Within HSE06-D3(BJ)//r2SCAN+rVV10, Mo(CO)6 adsorbed on a full inhibitor layer of acetic acid (bound by AcOH + OH* → C2H3O2* + H2O; 3.4 per nm²) on a-SiO₂ with an OH site density of 4.1 sites/nm² (1.45 nm² supercell) (remark: not checked against measurements; one patch of a glass that a learned potential made; the slab has a lower form) is found to have an energy of molecular adsorption, with negative values meaning bound of -0.73 eV.